rhombohedral CdGa<sub>4</sub>P<sub>4</sub>S in R3m, fluorine incorporated on the sulfur sublattice (F<sub>S</sub>), in the growth environment that most promotes this defect by r²SCAN with HSE06 band edges (remark: further charges may be stable) → formation energy with the Fermi level at midgap 0.84 eV
tetragonal ordered CuGa<sub>0.5</sub>Al<sub>0.5</sub>Se<sub>2</sub> in I-42m, magnesium incorporated on the gallium sublattice (Mg<sub>Ga</sub>), in the growth environment that most promotes this defect by r²SCAN with HSE06 band edges (remark: further charges may be stable) → formation energy with the Fermi level at midgap 0.00 eV
MgCN2 in R-3m, interstitial Mg, in the growth that favours it most by r²SCAN with HSE06 band edges → formation energy with the Fermi level at midgap 4.07 eV
geikielite (magnesium metatitanate), hydrogen interstitial (H<sub>i</sub>), in the growth environment that most promotes this defect by r²SCAN with HSE06 band edges → formation energy with the Fermi level at midgap 0.46 eV
ZnAlSbTe in R3m, Zn vacancy, in the growth that favours it most by r²SCAN+rVV10 with HSE06 band edges (remark: further charges may be stable) → formation energy with the Fermi level at midgap 0.55 eV
CdZnTe2 in I-42d, Zn vacancy, in the growth that favours it most by r²SCAN+rVV10 with HSE06 band edges → formation energy with the Fermi level at midgap 0.68 eV
tetragonal ordered Mg<sub>0.25</sub>Hg<sub>0.25</sub>Zn<sub>0.5</sub>Se in I-42m, lithium incorporated on the zinc sublattice (Li<sub>Zn</sub>), in the growth environment that most promotes this defect by r²SCAN+rVV10 with HSE06 band edges (remark: further charges may be stable) → formation energy with the Fermi level at midgap 0.18 eV
LaTaO4 in Cmc21, La vacancy, in the growth that favours it most by r²SCAN with HSE06 band edges (remark: further charges may be stable; The perfect crystal gains by a distortion that a defect or a carrier set off in the larger supercell, so it is probably unstable at 0 K, and these numbers are for the undistorted form) → formation energy with the Fermi level at midgap 1.95 eV
rhombohedral C<sub>19</sub>H<sub>9</sub>F<sub>6</sub>O<sub>3</sub>P in R-3c, chlorine incorporated on the fluorine sublattice (Cl<sub>F</sub>), reservoirs: phases into which the host would decompose by r²SCAN+rVV10 with HSE06 band edges → formation energy with the Fermi level at midgap 0.64 eV
sillimanite (Al2SiO5), substitutional Sm impurity at the Al site, Wyckoff 4c, x = 0.15, y = 0.25, z = 0.36, in the chemical potential limit that most favors the defect by r²SCAN with HSE06 band edges → formation energy with the Fermi level at midgap 3.02 eV
orthorhombic ScSbTe<sub>3</sub> in Pnma, tin incorporated on the antimony sublattice (Sn<sub>Sb</sub>), in the growth environment that most promotes this defect by r²SCAN+rVV10 with HSE06 band edges → formation energy with the Fermi level at midgap -0.09 eV
monoclinic Cu<sub>2</sub>HgSiTe<sub>2</sub>Se<sub>2</sub> in C2, phosphorus incorporated on the silicon sublattice (P<sub>Si</sub>), in the growth environment that most promotes this defect by r²SCAN+rVV10 with HSE06 band edges → formation energy with the Fermi level at midgap 1.38 eV